DFT results

| Compound | Method | Formation energy from the elements [eV atom⁻¹] |
|---|---|---|
| Cs3Bi2Br9 perovskite | HSEsol | -1.35 |